Calculated properties

With HSE06 on r²SCAN geometries, we obtain for an O atom (bonded to 3 In at 2.07 to 2.16 Å) in a-InGaZnO<sub>4</sub> (low density, 5.24 g/cc) (quenched sample no. 5, free of defects) (remark: such values missed their lab check; a learned potential made the glass) a quadrupole coupling C_Q of ¹⁷O of 4.64 MHz.
Calculations on the reaction O-Mg(C5H5)* + H2O + H2O → O-Mg(OH)* + CpH + H2O (co-reactant's ligand exchange; following O-H* + MgCp2 → O-Mg(C5H5)* + CpH; the grafted Mg is bonded to one O and one OH of the surface) on alpha-cristobalite SiO<sub>2</sub> (101) surface, single silanol coverage 4.9 /nm² (cell cross-section 1.63 nm² parallel to the surface) with transition-state theory on RPBE//r²SCAN+rVV10 (remark: r2SCAN+rVV10 missed its lab check on barriers; the products lie above the transition state) yield a log10 of the rate constant of crossing the barrier in s⁻¹ (from the adsorbed state, 100 °C) of 0.1, a log10 of the rate constant of crossing the barrier in s⁻¹ (from the adsorbed state, 200 °C) of 2.6, a log10 of the rate constant of crossing the barrier in s⁻¹ (from the adsorbed state, 300 °C) of 4.3 and a log10 of the rate constant of crossing the barrier in s⁻¹ (from the adsorbed state, 400 °C) of 5.5.